Calculated properties

compound & symmetry & functional & average electron effective mass [m_e] \\
\hline
Pb2AlTaO6 & Fm-3m & mBJ & 0.32 \\